## La₄RuCu₃ in Pmm2, No. 25
r2SCAN meta-GGA results
density of states within about 0.4 eV of the Fermi level: 0.798 states/eV per atom

## FePt₅Zn₄(110) slab in P4/mmm, No. 123, thickness t = 4.0 Å
r2SCAN+rVV10 results
magnetic moment: 0.37 μB/atom

## CuAlSSe(010) slab in Cc, No. 9, thickness t = 15.3 Å
MS2 results
ionization potential: 5.38 eV

## strontium dialuminate in C2/c, No. 15, tellurium substituting for aluminum (site 1 of 2), 1 out of 8
DFT (PBEsol) results
net spin moment of the cell: 1 μB

## Pd₅Sn in Cmmm, No. 65
HSE06 hybrid DFT results
density of states within about 0.4 eV of the Fermi level: 0.424 states/eV per atom

## TaTiNi₁₀ in C2/m, No. 12
SevenNet-0 (machine-learned potential) results
volume: 11.5 Å³/atom

## CaZnP(100) slab in C2/m, No. 12, thickness t = 9.6 Å
rSCAN results
work function: 3.31 eV

## Ga2Al3O8 in C2/m
DFT (PBEsol) results
formation energy: -2.49 eV/atom